First-principles data

At the HSE06 level, the (100) surface of Cu2InAlTe4 (I-4) (15.2 Å film) shows an ionization energy of 5.2 eV.
According to HSE06, the (100) facet of MgGa2SiN4 (I-42m, no. 121) (4.5 Å film) has an ionization energy of 6.2 eV.
According to HSE06, the (001) surface of Cs3H2F (Immm) (13.0 Å film) has an ionization energy of 3.6 eV.
At the LDA level, a sheet of MoSeTe (P63mc) (2 layers) (remark: doubtful) shows an ionization energy of 5.8 eV.
At the HSE06 level, the (010) facet of ordered CdSe0.6Te0.4 (R3m, no. 160) (4.4 Å film) shows an ionization energy of 6.1 eV.
At the optPBE-vdW level, the (100) facet of Cd2Zn3S4Se (Imm2, no. 44) (7.9 Å film) shows an ionization energy of 6.0 eV.
At the SCAN level, a 2D sheet of ε-InSe (P-6m2, no. 187) (1 layer) shows an ionization energy of 6.2 eV.
At the r2SCAN+D3(BJ) level, a sheet of SbSeCl (C2/m) (4 layers) shows an ionization energy of 6.0 eV.
At the optPBE-vdW level, the (110) facet of K3NbSe2Te2 (Fmm2, no. 42) (20.2 Å film) shows an ionization energy of 5.3 eV.
According to HISS, a sheet of WMoSe2Te2 has an ionization energy of 5.4 eV.
According to PBEsol, the (010) facet of AgCdInSe3 (Cm, no. 8) (10.7 Å film) has an ionization energy of 5.5 eV.
At the r2SCAN level, the (010) facet of Pb3S2Te (C2/c, no. 15) (13.0 Å film) shows an ionization energy of 4.9 eV.